Simulation summary

[DFT (PBEsol)] Ba₄La₃YTe₈ [R3̄m], neutral barium vacancy (VBa) (site 2 of 2), 32-atom cell: density of states within about 0.4 eV of the Fermi energy = 0.443 states/eV per atom